Calculated properties

r2SCAN + transition-state theory gives H interstitial in 1:3:2 (In:Ga:Zn) amorphous In-Ga-Zn oxide (sample #3, 168 atoms) (remark: a learned potential made the glass; not checked against measurements) a ratio of the proton's diffusivity to the deuteron's (at 100 °C) of 1.5, a ratio of the proton's diffusivity to the deuteron's (at 200 °C) of 1.5, a ratio of the proton's diffusivity to the deuteron's (at 300 °C) of 1.5 and a ratio of the proton's diffusivity to the deuteron's (at 400 °C) of 1.5.
r²SCAN predicts that an interstitial H defect in the near-interface region of a SiO2/4H-SiC(1-100) stack (on the a-SiO2 side, 1.7 Å from interface 1, bonds to O: 1 at charge +1, 1 at charge -1) (remark: one site in one model; its rebonding leaves an atom further out short of a bond; involves a charge that breaks a bond of the interface's own; the H stays a proton, with its electrons on the stack's own atoms; the same calculation in HSE06 missed its lab check) has an effective correlation energy U (charge 0) of 1.19 eV.
ωB97X-D3(BJ) gives the homogeneous gas reaction W(CH3)6 + SiF2 → W(SiF2CH3)(CH3)5 (bond insertion) a Hirshfeld charge on the W in the product of 0.53 e and a Hirshfeld charge on the Si in the product of 0.37 e.
harmonic transition-state theory on r2SCAN+rVV10//rev-vdW-DF2 predicts that Al(CH3)2Cl* → Al(CH3)Cl* + CH3* on CH3-precovered (6.6 nm⁻²) Al/Co-terminated CoAl(110) (surface cell area 0.91 nm²) (remark: the same calculation in rev-vdW-DF2 missed its lab check on clean surfaces' barriers; the barrier may be too high, as the path starts above the reactants' lowest state; the saddle has no imaginary mode on a rigid slab; the energy of spin polarization is rev-vdW-DF2's; the slab's lower magnetic state isn't used; may be too fast, as any rise to the separated fragments isn't counted) has a log10 of the reaction probability per collision from the gas (300 °C, if the layer doesn't block it) of -7.7.
binary-encounter-Bethe (BEB) theory on G0W0 levels//ωB97X-D3(BJ) predicts that gaseous Ga(dmae) (name: (2-dimethylaminoethoxo)gallium) (remark: not checked against measurements) has a total electron-impact ionization cross section at 8 eV of 0.0157 Å², a total electron-impact ionization cross section at 10 eV of 0.548 Å², a total electron-impact ionization cross section at 12 eV of 1.47 Å², a total electron-impact ionization cross section at 15 eV of 3.19 Å², a total electron-impact ionization cross section at 20 eV of 7.05 Å² and a total electron-impact ionization cross section at 30 eV of 12.8 Å².
r²SCAN gives H interstitial (H_i) near the interface, m-ZrO2(001) on a-SiO2 (distance 6.8 Å into a-SiO2 from interface 2, bonding: 1 O (charge +1), 1 Si (charge -1), EF = VBM of m-ZrO2, referenced to H2 molecules) (remark: one site in one model; not checked against measurements) a formation energy (charge 0) of 2.28 eV and a formation energy (charge -1) of 5.23 eV.
r2SCAN+rVV10 gives a surface Ru atom (bonded to H and 12 Ru; 2.1 Å below the adsorbate-free surface's top heavy atom; one of 3 alike) beside intact adsorbed SiH3(NEt2) on H-covered Ru(0001) (θ = 1 ML, fcc sites) (coverage 0.99 × 10¹⁴ cm⁻²) a bond length Ru-H of 2.01 Å, a shortest bond length Ru-Ru of 2.61 Å and a longest bond length Ru-Ru of 2.83 Å.
r²SCAN predicts that the (11-20) surface plane of zirconium (Zr) (space group P63/mmc, no. 194) (slab thickness 16.2 Å, 1×1 surface unit cell, geometry optimized, interplanar distance at the cut 1.62 Å, uppermost Zr atom) (remark: r2SCAN probably overstates the clean faces' magnetism) has an outward displacement from the bulk site of -0.15 Å, a lateral displacement from the bulk site of 0.14 Å and a shortest Zr-Zr distance of 3.031 Å.
HSE06 predicts that C on Al's site next to Mg on Al's site in alpha-Al2O3 (space group R-3c) (charge -1, spin 1/2, about C1 symmetry, nucleus: Al with 6 O at 1.83 to 2.08 Å, 3.14 Å from the atom with the most spin) (remark: the isotropic part lacks core polarization) has an isotropic ²⁷Al hyperfine coupling a of 14.4 MHz and an axial ²⁷Al hyperfine coupling b (A∥ = a + 2b) of 1.45 MHz.
r2SCAN with semicore states predicts that an In atom (bonded to 6 O at 2.09 to 2.31 Å) in a-In-Zn-O (cation ratio In:Zn = 1:1) (melt-quench model no. 7, without defects) (remark: such values missed their lab check, which had only other elements; a learned potential made the glass) has a quadrupole coupling C_Q of ¹¹⁵In of 145 MHz.
HSE06 on r2SCAN geometries predicts that an In atom (bonded to 6 O; 3.97 Å from the defect) at interstitial H (charge -1; as a hydroxyl; nearest metals Zn at 2.3 Å, Zn at 2.4 Å, Ga at 2.5 Å, Ga at 2.6 Å and Zn at 2.7 Å) in amorphous mixed oxide of indium, gallium and zinc in the atomic proportions 2:3:1 (remark: such values missed their lab check, which had only other elements; a learned potential made the glass; metals trap two of the electrons, and in HSE06 such forms are almost never as stable as charge +1) has a quadrupole coupling C_Q of ¹¹⁵In of -246 MHz.
ωB97M(2) with measured sublimation enthalpies gives the reaction W((CH3)3CN)2(N(CH3)2)2(g) + 12 H2O(g) → W(s) + 12 CO(g) + 27 H2(g) + 2 N2(g) (remark: the same calculation in ωB97M-V missed its lab check) a reaction enthalpy at 298 K of 19.01 eV.
PBEsol on r2SCAN geometries predicts that an Sn atom inserted into amorphous Zr2Al2O7 (charge state +4, EF at midgap, averaged over the lowest-energy site of each cell) (remark: not checked against measurements; a learned potential made the glass) has a solution energy (against bulk Sn) of 1.39 eV and a solution energy (against a free Sn atom) of -2.18 eV.
PBEsol ΔSCF on r2SCAN+rVV10 geometries predicts that a surface Ga atom (bonded to 3 As, and to N of the adsorbate; 0.6 Å below the adsorbate-free surface's top heavy atom) beside intact adsorbed aniline on clean (110) surface of In0.5Ga0.5As (coverage 0.69 × 10¹⁴ cm⁻²) (remark: its lab check passed, but had no case like this; the alloy is an ordered stand-in; its calibration, in a metal, may not carry over) has a core-level Ga 2p3/2 binding energy (from the vacuum level of the adsorbate-free surface, calibrated to one measured line) of 1121.69 eV.
r2SCAN with semicore states predicts that an O atom (bonded to 1 In, 1 Ga and 1 Zn at 1.85 to 2.26 Å) in amorphous mixed oxide of indium, gallium and zinc in the atomic proportions 1:1:2 (melt-quench model no. 7, without defects) (remark: such values missed their lab check; a learned potential made the glass) has a quadrupole coupling C_Q of ¹⁷O of 4.52 MHz.
TASK on r2SCAN geometries predicts that hexagonal ZnO (P63mc) with Ge substituting for 6.25% of the Zn atoms (2.6×10²¹ cm⁻³) (periodic array of neutral dopants, undoped r2SCAN lattice, site symmetry m, no SOC) (remark: not checked against measurements; the conduction band edge is ill-defined) has a shift on doping of the lowest level into which the conduction band edge splits of -1.678 eV, a spectral weight of the lowest level into which the conduction band edge splits of 20 %, a shift on doping of the second-lowest level into which the conduction band edge splits of 0.770 eV and a spectral weight of the second-lowest level into which the conduction band edge splits of 66 %.
r2SCAN+rVV10 predicts that indium- and antimony-doped TiO2 anatase (1 In and 1 Sb in place of titanium in 16 formula units) (lowest-energy configuration found, zero stress, space group P1) (remark: not checked against measurements) has a mean bond length of Ti of 1.948 Å, an effective coordination number of Ti of 5.9, a mean bond length of Sb of 1.964 Å, an effective coordination number of Sb of 6, a mean bond length of In of 2.100 Å and an effective coordination number of In of 5.9.
r2SCAN on HSE06 geometries predicts that a Ti–vacancy defect pair (Ti_Mg–V_Mg) in rocksalt magnesia (charge -2, spin 1, about C2v symmetry, nucleus: O with 6 Mg at 2.09 to 2.11 Å, 4.65 Å from the atom with the most spin, mean of 4 alike) has a quadrupole coupling eQVzz/h of ¹⁷O of -0.09 MHz and a net spin on the atom (in its Voronoi cell) of 0.001 electrons.
LAK on r2SCAN geometries gives an O atom (bonded to 3 In and 1 Zn; 3.81 Å from the defect) at an O vacancy holding two H (charge 0; as two H on metals; the missing O was bonded to 4 In; nearest metals In at 1.7 Å, In at 2.4 Å, In at 2.4 Å, In at 2.8 Å and Zn at 3.7 Å) in amorphous In-Zn oxide (In:Zn = 2:1) (remark: such values missed their lab check; a learned potential made the glass; includes a lasting rearrangement of the glass) a quadrupole coupling C_Q of ¹⁷O of 1.94 MHz.
r2SCAN+rVV10 gives tetragonal (P42/nmc) Hf0.5Zr0.5O2 with Se on 6.25% of the anion sites (no applied stress, one SQS realization with cell contents Hf16Zr16O60Se4) (remark: the tetragonal cell is distorted, and is tetragonal only on average) an effective coordination number of Hf of 5.8, a mean bond length of Hf of 2.111 Å, an effective coordination number of Zr of 6.1, a mean bond length of Zr of 2.162 Å, an effective coordination number of O of 3.2 and a mean bond length of O of 2.134 Å.
rev-vdW-DF2 predicts that CH3CHI adsorbed on Rh(111) precovered with 1.9 acac per nm² (1.57 nm² cell, acac: acetylacetonate) has a net Bader charge on the adsorbate of 0.01 e, a work function change on adsorption of -0.17 eV and a highest harmonic wavenumber of the adsorbate of 2992 cm-1.
TASK on r2SCAN geometries gives Zn2SnO4 (P4122) with Mo on 3.12% of the Zn sites (7.7×10²⁰ cm⁻³) (periodic array of neutral dopants, site beside 6 O, at the undoped r2SCAN lattice, no spin-orbit coupling) (remark: not checked against measurements) a mean energy of the majority-spin Mo d level in the conduction band (above the valence band edge) of 5.79 eV, a bottom of the majority-spin Mo d level in the conduction band (above the valence band edge) of 5.59 eV, a top of the majority-spin Mo d level in the conduction band (above the valence band edge) of 6.04 eV, a filling of the majority-spin Mo d level in the conduction band of 0.0 % and a share on Mo of the majority-spin Mo d level in the conduction band of 38 %.
transition-state theory on r2SCAN+rVV10 gives the etch step *Zn + *OH + HF(g) → *Zn-F + H2O(g) (HF turning OH into H2O) on hydroxylated wurtzite ZnO(10-10), with 3.0 terminal OH, 3.0 bridging OH and 3.0 H2O per nm² (1.34 nm² surface cell) (remark: not checked against measurements; the products lie above the transition state) a log10 of the rate constant of crossing the barrier in s⁻¹ (from the adsorbed state, 25 °C) of 10.4, a log10 of the rate constant of crossing the barrier in s⁻¹ (from the adsorbed state, 250 °C) of 11.3 and a log10 of the rate constant of crossing the barrier in s⁻¹ (from the adsorbed state, 600 °C) of 11.8.
LAK on r2SCAN geometries gives an O atom (bonded to 1 Ga and 3 Zn at 1.88 to 2.11 Å) in amorphous mixed oxide of indium, gallium and zinc in the atomic proportions 1:2:1 (melt-quench model no. 6, without defects) (remark: such values missed their lab check; a learned potential made the glass) a quadrupole coupling C_Q of ¹⁷O of 4.71 MHz.